| compound | space group | functional | specific surface energy [J/m^2] |
|---|---|---|---|
| T2-Ta<sub>5</sub>SiB<sub>2</sub>(112) surface | I4/mcm | r²SCAN | 3.2 |
| SrLaScSiO<sub>6</sub>(110) surface | F-43m | r²SCAN | 1.7 |
| Lu<sub>2</sub>AgGa<sub>3</sub>(0001) surface | P3m1 | r²SCAN | 1.4 |
| Zr<sub>3</sub>P(201) surface | Pnma | PBEsol | 1.9 |